First-principles data

(111) face of TiN with NH filling all positions of the missing next nitrogen layer, F atom (bonded to Ti of the surface) of reacted NF3 (split into F2HN (with H from the slab, with no bond to the surface) and F (on Ti)), adsorbate coverage of 1.08 per nm²
functional: r2SCAN+rVV10
remark: an idealized termination; other products may be lower
d(F–Ti_surf): 1.79 Å
vertical distance above the highest heavy atom of the adsorbate-free surface: 2.4 Å